HSE06 on r2SCAN+rVV10 geometries gives the hexagonal 4H polymorph of CdTiO₃ (zero applied stress) (remark: not checked against measurements; the 4H hexagonal cell's phonons weren't tested) an energy relative to the perovskite phase of 176.8 meV per formula unit.

scalar-relativistic r2SCAN predicts that a free pair of neutral hafnium and tungsten atoms (lowest state identified, spin-unrestricted SCF) has a net number of unpaired spins (1 Å apart) of 0.00, a net number of unpaired spins (1.1 Å apart) of 0.00, a net number of unpaired spins (1.2 Å apart) of 0.00, a net number of unpaired spins (1.3 Å apart) of 0.00, a net number of unpaired spins (1.4 Å apart) of 0.00 and a net number of unpaired spins (1.5 Å apart) of 0.00.

r2SCAN predicts that Ir (Fm-3m) (in tension along [110], other stresses relaxed) (remark: not checked against measurements; approximate; only a few wavevectors were tested) has a true stress at the first instability (by a soft phonon) of 28.7 GPa and an engineering tensile strain at the first instability of 7.5 %.

r2SCAN+rVV10 predicts that the reaction O-H* + SiH2(NEt2)2 → O-SiH2(NEt2)* + HNEt2 (first ligand exchange) on OH/H-terminated Si(100)-(2×1), one of each per dimer, with all OH groups on the same side of the dimer row (1.18 nm² supercell) (remark: not checked against measurements) has an adsorption energy before reaction (negative if bound) of -0.82 eV, a reaction energy (from the separated reactants to the separated products) of -0.87 eV, a reaction energy (from the separated reactants to the separated products, at the best site found) of -1.09 eV, a reaction energy (from the separated reactants to the adsorbed products, before desorption) of -1.34 eV and a desorption energy of the gaseous product of 0.48 eV.

RPBE//rev-vdW-DF2 gives the reaction Al(CH3CH(CH3)O)(CH3)* → Al(CH3)* + CH3CH(CH3)O* on Al-terminated γ-TiAl(110) an activation barrier from the adsorbed reactant of 0.68 eV.

r2SCAN predicts that S substituting for Cu at the metastable form of the coincidence interface of Al-terminated θ-CuAl2(001) with Ta-terminated WC-type TaN(0001) (solute in place of Cu, 2.2 Å away from the interface plane, areal density one solute per 1.08 nm², 3:15 cell matching, rotation angle 15°, TaN in-plane strains of 0.1% and -3.7%) (remark: not checked against measurements; an idealized interface, with no sites tried inside the TaN; the clean interface may be only metastable; the solute relaxes over 1 Å off that site) has a segregation energy from a substitutional site in bulk CuAl2 (negative if bound) of -1.26 eV.

ωB97M-V//ωB97X-D3(BJ) gives the gas-phase dissociation ScCl2(OEt) → ScCl2 + OEt (remark: not checked against measurements; unsure, as CCSD(T) disagrees; a structure keeps a stray imaginary mode) a bond dissociation energy at 0 K of 4.96 eV.

LDA on PBEsol geometries gives randomly placed Si atoms on Ru sites in RuSi (Pm-3m) (11.8 per 100 lattice sites, or 24% of the Ru sites) (remark: the lattice partly rebuilt itself on relaxing; a cell changed shape, which a film might not allow; not fully relaxed) a density of states at the Fermi level of 0.29 states/(eV atom).